Crystal  Space group  Case  expt.  Functional  Calculated VBM–CBM gap [eV]
1T-Li₂NiO₂  -  -  -  DFT (r2SCAN)  2.7
monoclinic molybdenum diarsenide (MoAs₂)  C2/m  ε_biax = -0.8% in the (001) plane  unstrained MoAs2 (C2/m): band gap 0 eV (a metal, no gap)  DFT (LDA)  0.0
cubic platinum diarsenide (PtAs₂)  Pa3̄  -  band gap 0.8 eV (polycrystal, thermal gap, approximate, sintered sample, from 700-1000 K data, resistivity vs temperature)  HISS+SOC  1.1
triclinic Al₄Te₄BrClI₂  P1  -  -  DSH  3.2